DFT results

Calculations on Rh6AgNi in P-6m2 with LDA (remark: doubtful: it includes the strain energy of another functional's geometry) yield a ΔE$_{f}$ of 0.23 eV atom⁻¹.